harmonic transition-state theory on r2SCAN+rVV10//rev-vdW-DF2 predicts that the surface reaction BF₂_ads → BF_ads + F_ads on Mo(321) with 23.4 × 10¹⁴ cm⁻² of preadsorbed B (lateral cell area: 1.11 nm²) (remark: the same calculation in rev-vdW-DF2 missed its lab check on clean surfaces' barriers; the layer has a lower arrangement that the search missed; the barrier may be too high, as the path starts above the reactants' lowest state; the surface itself rearranges; the layer rearranges into a lower form than its reference) has a log10 of the forward rate constant in s⁻¹ at 200 °C of 0.4, a log10 of the forward rate constant in s⁻¹ at 300 °C of 2.5 and a log10 of the forward rate constant in s⁻¹ at 400 °C of 3.9.

harmonic transition-state theory on optB88-vdW//rev-vdW-DF2 gives dissociation of adsorbed cyclo[C(CH(CH₃)₂)CH(O)CHC(CH₂)CHCH] into cyclo[C(C(CH₃)₂)CH(O)CHC(CH₂)CHCH]* and H* on Ru(0001) (remark: the same calculation in rev-vdW-DF2 missed its lab check on barriers) a log10 of the forward rate constant in s⁻¹ at 200 °C of 5.7, a log10 of the forward rate constant in s⁻¹ at 300 °C of 7.0, a log10 of the forward rate constant in s⁻¹ at 400 °C of 8.0 and a log10 k_b (s⁻¹ per site, unit coverages) at 300 °C of 6.9.

harmonic transition-state theory on rev-vdW-DF2 predicts that dissociation of adsorbed B2 into 2 adsorbed B atoms on Rh(111) (remark: this method missed its lab check on barriers) has a log10 of the forward rate constant in s⁻¹ at 200 °C of 6.8, a log10 of the forward rate constant in s⁻¹ at 300 °C of 7.9, a log10 of the forward rate constant in s⁻¹ at 400 °C of 8.7 and a log10 k_b (s⁻¹ per site, unit coverages) at 300 °C of 7.3.

harmonic transition-state theory on r2SCAN+rVV10//rev-vdW-DF2 predicts that dissociation of adsorbed SiH₃OC(CH₃)(CHC(CH₃)(O)) into acac* and SiH₃* on Ir(111) (acac: acetylacetonate) (remark: the same calculation in rev-vdW-DF2 missed its lab check on barriers; a lower, chelated state may have been missed; the path may rise further; the barrier may be far too high, as the path may not begin at the reactant's lowest pose; it probably has a faster way to split; only an estimate, as no saddle converged; further bonds break past the saddle) has a log10 of the forward rate constant in s⁻¹ at 200 °C of 4.2, a log10 of the forward rate constant in s⁻¹ at 300 °C of 5.8 and a log10 of the forward rate constant in s⁻¹ at 400 °C of 7.0.